Crystal	System	Functional	Remark	a_iso(²⁷Al) [MHz]	²⁷Al dipolar hyperfine coupling b (A∥ = a_iso + 2b) [MHz]
AlN	Ni substitutional on Al (Ni_{Al}), charge -2, spin 1/2, about Cs symmetry, nucleus: Al with 4 N at 1.88 to 1.89 Å, 5.06 Å from the atom with the most spin	hybrid DFT (HSE06)	the isotropic part lacks core polarization	3.49	0.43